When the etch step (*N)2SiF2 + HF(g) + iPrOH(g) → (*N)SiF3 + *NH + CH3(CH(CH3)(OH))(g) (HF breaking the Si-N back bond, with iPrOH as the proton's relay; once the site has reacted with 1 HF; the site also has a dative bond to *NH2) on β-phase Si3N4 (0001) surface functionalized with NH2 at 6.0 groups/nm² and NH at 6.0 groups/nm² (cell area 1.50 nm²) is calculated with HSE06-D3(BJ)//r2SCAN+rVV10 (remark: not checked against measurements; a lower adsorbed state, with the proton already passed, may exist), the simultaneous adsorption energy of both reactant molecules (below zero when bound) is -1.49 eV. When the mixed threading dislocation in indium nitride (InN) [P63mc, hexagonal] (Burgers vector 1/3⟨11-23⟩, line along [0001], glide plane (1-100), core structure: 5/7 ring, dipole array with cores 21 Å apart) is calculated with r2SCAN (remark: not checked against measurements), the Kb²/4π is 1.353 eV/Å and the excess volume per unit length, ΔV/L is -3.6 Å³/Å. We ran LDA on TiO2:Sn (rutile, 1 Sn_Ti in 8 f.u.) (fully strained epitaxial (101) film on SnO2, P1 phase, ideal rutile axes) (remark: not checked against measurements; for one orientation of the dopants) and found that its lattice constant a is 4.719 Å, its lattice constant b is 4.724 Å, its unit-cell dimension c is 2.930 Å, its formula unit volume V_fu is 32.60 Å3 and its largest departure of a unit-cell angle from 90° is 3.4 degrees. We ran r2SCAN ΔSCF on HSE06 geometries on a Si atom (bonded to 3 O at 1.63 to 1.64 Å and 1 Si at 2.38 Å; 1.4 Å from the defect's centre; 5.4 Å into the amorphous SiO2 from the interface) at an O vacancy (charge 0; 4.7 Å into the amorphous SiO2 from the interface) in a stack of SiO2-capped Si0.75Ge0.25(110) pseudomorphically strained to silicon (remark: atoms' shifts narrowly missed their lab check; one small model of the interface; the frozen core made Si's shifts 12% too large in test molecules) and found that its ΔBE (Si 2p, same atom, with defect minus without) is -0.77 eV. When HCl* dissociation to Cl* and H* on the Co/Si-terminated CoSi(100) surface is calculated with optB88-vdW//rev-vdW-DF2 (remark: not checked against measurements), the reaction energy with each species adsorbed separately is -0.93 eV. When the reaction Mo(C6H6)2* → Mo(cyclo[CCHCHCHCHCH])(C6H6)* + H* on Mo(110) precovered with 1.1 C6H6 per nm² (supercell area of 1.75 nm²) is calculated with RPBE//rev-vdW-DF2 (remark: any barrier to entering the layer is left out), the E_a,app (from the gas-phase reactant) is 1.05 eV. We ran DD-PBE0 on a-Ga-Zn-O (Ga:Zn = 5:1) containing an H_i defect (number of atoms: 174, sample index: 1) (remark: a learned potential made the glass; not checked against measurements) and found that its depth of the (+1/-1) level below the conduction band edge with each charge state at its most stable site and only the hydride counted at -1 is 0.08 eV and its E_CBM − ε(+1/-1), each charge state in its own ground-state site is 0.21 eV. When CH2C(CH2)NH2 adsorbed on the Mo/N-terminated (001) surface of β-Mo2N is calculated with RPBE//rev-vdW-DF2 (remark: the same calculation in rev-vdW-DF2 missed its lab check; the program warned about an electronic state), the formation energy relative to CH4(g), NH3(g) and H2(g) is 3.01 eV. We ran PBEsol + Boltzmann transport with a constant mean free path on Cu4La3O2P4 [I4/mmm, tetragonal] (structure optimized with r2SCAN) (remark: the same calculation in r2SCAN missed its lab check; a component's sign depends on the scattering that is assumed; may not be converged; so anisotropic that a polycrystal's value can lie far from the mean) and found that its ordinary Hall coefficient for B ∥ a and ω_cτ ≪ 1 at 295 K (R_H < 0 for electrons) is 13.2 ×10⁻¹⁰ m³/C, its R_H (ordinary, B → 0, B ∥ c, T = 295 K, negative if electron-like) is 3.00 ×10⁻¹⁰ m³/C and its ordinary Hall coefficient R_0 in the weak-field limit at 295 K, averaged over directions (negative for electron-like carriers) is 9.78 ×10⁻¹⁰ m³/C. When oxygen-site carbon in magnesium oxide (MgO) (charge +3, spin 1/2, about Cs symmetry, nucleus: Mg with 6 O at 1.99 to 2.15 Å and 1 C at 2.40 Å, 2.4 Å from the atom with the most spin) is calculated with HSE06 (remark: this charge is never the stable one; the isotropic part lacks core polarization), the ²⁵Mg A-tensor eigenvalue closest to zero is -0.89 MHz, the ²⁵Mg HFC principal component A_ii (middle in magnitude) is -0.89 MHz and the largest-magnitude ²⁵Mg A-tensor eigenvalue is -1.61 MHz. When silicon-site mercury in quartz (O2Si) [P3221, trigonal] (total magnetic moment 1 μB for q = +1 and 0 μB for q = 0) is calculated with HSE06 (remark: it has rearranged away from the named sites; the same atoms are lower as another defect), the configuration coordinate displacement ΔQ for the +1/0 transition is 2.46 amu^½ Å and the ΔR_max between charge states +1 and 0 is 0.17 Å. We ran harmonic transition-state theory on optB88-vdW//rev-vdW-DF2 on the surface reaction HCOOH_ads → COOH_ads + H_ads on single-crystal Ir(111) (remark: the same calculation in rev-vdW-DF2 missed its lab check on barriers) and found that its decadic logarithm of the forward rate coefficient in s⁻¹ at 200 °C is 5.3, its decadic logarithm of the forward rate coefficient in s⁻¹ at 300 °C is 6.5, its decadic logarithm of the forward rate coefficient in s⁻¹ at 400 °C is 7.3, its 300 °C reverse rate constant per site at unit coverages, log10(k/s⁻¹) is 0.8 and its log10 of the reactive sticking probability at 300 °C is -3.8.